Simulation summary

[LDA] NiAl [R-3m], initialized in the C2/m phase (remark: doubtful: it includes the strain energy of another functional's geometry): E − E(CuPt-type) = 1.04 meV/atom
[MACE-MPA-0 (machine-learned potential)] PtAu [Pm-3m]: E − E(CuPt-type) = 100.7 meV/atom
[PET-OMAD-S (machine-learned potential)] β-brass (CuZn) [Pm-3m]: E − E(CuPt-type) = -22.27 meV/atom
[MEAM (force field)] CoFe [Cmmm]: E − E(CuPt-type) = 30.22 meV/atom